crystal  symmetry  case  method  remark  result
rhombohedral HfWTi3C5  R3m  -  r²SCAN  -  near-Fermi-level density of states (DOS, window half-width ≈ 0.2 eV) 0.216 states/eV per atom
tetragonal NaAlTe2  I-42d  -  MN12-SX  -  theoretical energy gap 3.10 eV
tetragonal GdAgOSe  P4/nmm  -  r2SCANh  -  theoretical energy gap 2.13 eV
rhombohedral yttrium oxyiodide (YOI)  R-3m  +2.4% biaxial strain in (0001), no Poisson relaxation  r2SCAN+rVV10  -  theoretical Eg (direct) 2.911 eV
trigonal Nb2Mo2CN3  P3m1  pressurized to 1.5 GPa  r²SCAN  -  theoretical energy gap 0.00 eV
trigonal Ga5Al3TeSe7  P3m1  -  HSEsol  -  theoretical Eg (direct) 1.240 eV
monoclinic Al2SeSCl2  Pm  -2.4% [010] uniaxial strain  rev-vdW-DF2  -  directionally averaged hole effective mass (harmonic mean) 0.671 m_e; median optical transition energy 7.134 eV
monoclinic MoTa2SnSe8  P2/m  -  rev-vdW-DF2  -  theoretical energy gap 0.00 eV
orthorhombic TiTaO4  P21212  -  r²SCAN  -  theoretical energy gap 0.00 eV
trigonal SnZrMoSe6  P3m1  -  PBEsol+DMFT  -  theoretical energy gap 0.00 eV
hexagonal InGaO3  P61  -  PBEsol  doubtful  directionally averaged hole effective mass (harmonic mean) 8.726 m_e
monoclinic As4Te5  P21/m  pressurized to 1.5 GPa  HSE06+D3  -  volume 30.3 Å³/atom
PbO  P4/nmm  -  LDA  -  directionally averaged hole effective mass (harmonic mean) 1.663 m_e
monoclinic C18H14N2O2Se2  P21/c  -  rVV10  -  incompressibility 17 GPa
monoclinic CaGe3Te4  Pm  -  PBEsol  -  volume 27.1 Å³/atom
Sr5Bi2OTe  P4/mmm  -  PBEsol+D3(BJ)  doubtful: it includes the strain energy of another functional's geometry  ΔEf -1.59 eV atom⁻¹
tetragonal CClN  I4mm  -  rVV10  -  single-crystal elastic constant C11 6.37 GPa; single-crystal elastic constant C12 8.23 GPa; single-crystal elastic constant C13 1.46 GPa; single-crystal elastic constant C33 63.33 GPa; single-crystal elastic constant C44 -1.43 GPa
orthorhombic tantala (Ta2O5)  Cmmm  under +3.6% shear between [001] and [100]  MACE-MPA-0 (machine-learned potential)  -  strain energy 3.958 meV per atom; τ 2.476 GPa
CO2  R-3c  at 2 GPa  DSH  -  theoretical energy gap 11.95 eV
tetragonal CrPt6Cu  P4/mmm  P4/mmm ordered phase, 67% dissimilar pairs  PBEsol+DMFT  -  largest paramagnetic-state d-shell local moment at long times 3.193 μB; maximum equal-time d-shell moment 3.518 μB
Pb2HgSTe2  I4/mmm  at 4.5 GPa  PBEsol  -  volume 27.5 Å³/atom
monoclinic GaAlBP3  Cm  -  r²SCAN  -  directionally averaged hole effective mass (harmonic mean) 0.289 m_e; Hill-averaged shear modulus GH 73.37 GPa; isotropic Young's modulus in the Voigt–Reuss–Hill (VRH) scheme 179.0 GPa; νH 0.220; HV (empirical estimate) 11.08 GPa
orthorhombic Fr3KBr4  Cmmm  -1.5% [010] uniaxial strain  HSE06  -  theoretical energy gap 4.91 eV
monoclinic K2AgMnBr6  C2/m  opposite spins on successive (010) layers  r²SCAN  -  volume 30.1 Å³/atom